At the MS1 level, BiSb7S12 (Pm) (remark: doubtful: it includes the strain energy of another functional's geometry) shows a mixing enthalpy with respect to Pnma Sb2S3 and Pnma Bi2S3 of 2.208 meV per atom.